Computed values

At the r2SCAN+SOC level, the point defect Si_{Ga} in Ga2Pt9Ta (P4/mmm) (1 in 8) (remark: doubtful: it includes the strain energy of another functional's geometry) shows a ΔE_sub of 0.48 eV.

According to PBEsol, the point defect Bi_{Y} in scheelite-type yttrium vanadate (1 in 4) has a ΔE_sub of 6.40 eV.

According to PBEsol, RuSeTe (P2_1/c) has an average volume per atom of 20.2 Å³/atom.

At the r2SCAN level, a beta-CuRbC2(110) slab (12.6 Å film) shows a CBM depth below vacuum of 2.54 eV.